Calculated properties

Calculations on Cu2AgAl in P4mm with PBEsol yield a lowest zone-centre optic mode frequency (negative when imaginary) of 116.4 1/cm, a phonon-limited in-plane resistivity ρab at room temperature of 5.476 micro-ohm cm, an e-ph resistivity at room temperature (I ∥ c) of 6.122 micro-ohm cm, an electron-phonon coupling parameter of 0.305 and an electron mean free path (EMFP) at room temperature of 15.22 nm.
Calculations on Rb2TeBr4 in I4/mmm (lattice fixed to that of Rb2SeBr4) with HSE06 yield a lowest zone-centre optic mode frequency (negative when imaginary) of 27.27 1/cm.
With r2SCAN, we obtain for K5H4F in Immm a lowest zone-centre optic mode frequency (negative when imaginary) of 75.87 1/cm, a direction-averaged optical dielectric constant of 2.441 and a long-wavelength index of refraction (isotropic average) of 1.562.
With PET-OMat-S (machine-learned potential), we obtain for GaAuLaCd in F-43m a lowest zone-centre optic mode frequency (negative when imaginary) of 68.70 1/cm.
With SevenNet-0 (machine-learned potential), we obtain for Li2PbF6 in P-31m a lowest zone-centre optic mode frequency (negative when imaginary) of 132.3 1/cm.
Calculations on BaAsF in Cmcm ((001) in-plane biaxial strain of +2%) with PET-MAD-S 1.6 (machine-learned potential) yield a lowest zone-centre optic mode frequency (negative when imaginary) of 60.67 1/cm.
Calculations on ordered Fr3TeSe0.5S0.5 in P3 with r2SCAN yield a lowest zone-centre optic mode frequency (negative when imaginary) of 31.74 1/cm, a direction-averaged optical dielectric constant of 3.923 and a long-wavelength index of refraction (isotropic average) of 1.981.
Calculations on CuPtScMg in F-43m with r2SCAN yield a lowest zone-centre optic mode frequency (negative when imaginary) of 91.97 1/cm, an electron-phonon coupling parameter of 0.400 and an electron mean free path (EMFP) at room temperature of 7.186 nm.